Simulation summary

According to r2SCAN, monoclinic ordered ZnSn0.5Ge0.5N2 in Pc has a formation enthalpy of -0.21 eV/atom.